First-principles data

r2SCAN+SOC run on Ga6Al2N7P (space group P3m1), As substituting for N (site 3 of 7), 14.3% As finished: D(E) averaged from about 0.4 eV below to about 0.4 eV above E_F = 0.067 states/eV per atom
DFT (PBEsol) run on SrMgPd₂ (space group No. 166) (remark: without LO-TO splitting) finished: highest optical phonon frequency at Γ = 295 cm-1
r2SCAN meta-GGA run on Ti3VTe6 (space group R-3), neutral Ti vacancy (6-fold site), 30-atom cell finished: average outward displacement of the defect's nearest neighbors = -0.044 Å, largest host-atom relaxation distance = 0.096 Å
vdW-DF3-opt1 run on BaLaAl₂Ge₂ (space group No. 164), nickel-for-aluminum substitution, 1 out of 8 finished: D(E) averaged from about 0.4 eV below to about 0.4 eV above E_F = 0.488 states/eV per atom
DFT (PBEsol) run on CaCu2Ga3 (space group P6/mmm) finished: D(E) averaged from about 0.4 eV below to about 0.4 eV above E_F = 0.260 states/eV per atom
AM05 run on La4NiGa3 (space group Pmm2), Y substituting for La (9-fold site), 1 in 16 finished: D(E) averaged from about 0.4 eV below to about 0.4 eV above E_F = 1.010 states/eV per atom
SevenNet-l3i5+D3(BJ) (machine-learned potential) run on Sn₃Si₃N₈ (space group No. 44) finished: Voigt–Reuss–Hill shear modulus = 99.92 GPa, Hill-averaged Young's modulus = 262.7 GPa, highest Γ-point phonon frequency of the simulation cell = 846.5 cm-1, Poisson's ratio from the Hill-averaged bulk and shear moduli = 0.315, Vickers hardness (empirical model) = 15.09 GPa, longitudinal acoustic velocity (polycrystalline average) = 7.833 km/s
r2SCAN+SOC run on Cu3SbSe4 (space group I-42m) finished: D(E) averaged from about 0.4 eV below to about 0.4 eV above E_F = 0.338 states/eV per atom
mBEEF run on Mn₂IrSi (space group No. 216), arsenic-for-silicon substitution, 1 out of 8 (remark: doubtful) finished: D(E) averaged from about 0.4 eV below to about 0.4 eV above E_F = 0.511 states/eV per atom, spin polarisation near the Fermi level = 98.29 %, net spin magnetisation per cell = 25 μB, highest spin moment of any atom = 3.397 μB
r2SCAN meta-GGA run on BaZrF6 (space group Cmme) finished: theoretical bandgap = 7.13 eV
DFT (PBEsol) run on L10 FeNi (space group P4/mmm), (110) surface, 7.0 Å film finished: surface energy σ = 2.76 J/m^2
rVV10 run on AgP₂VS₆ (space group No. 13), nanosheet, 1L (remark: not the ground state) finished: mean NN distance = 2.153 Å, out-of-plane distance between the outermost atoms = 3.811 Å, lattice parameter a = 5.927 Å, lattice parameter b = 10.81 Å